DFT results

r2SCAN meta-GGA predicts that the Zn–Sn complex (Zn_Ga–Sn_Ga) in β-gallium sesquioxide (C2/m) (charge 0, on the Ga site with 6 O at 1.94 to 2.07 Å) has a Bader atomic charge at a single Ga site (distance to defect centre: 4.0 Å) of 2.00 e, a Bader atomic charge at a single Ga site (distance to defect centre: 4.5 Å) of 2.00 e and a Bader atomic charge at a single Ga site (distance to defect centre: 4.7 Å) of 2.00 e.